Simulation summary

1. zincblende GaAs [F-43m], interstitial chlorine atom (Cl_i), net charge +1 e: hybrid DFT (HSE06) (remark: from a small supercell, whose images affect the defect strongly; rough, as an atom is too loosely held to be harmonic) radial force constant of the shortest Cl–As pair 9.9 eV/Å², radial force constant of the shortest Cl–Ga pair 6.5 eV/Å², k_stretch(Cl–As) for the 2nd closest As atom to Cl 3.0 eV/Å², Cl–Ga stretching force constant for the 2nd to 3rd nearest Ga atoms 1.2 eV/Å²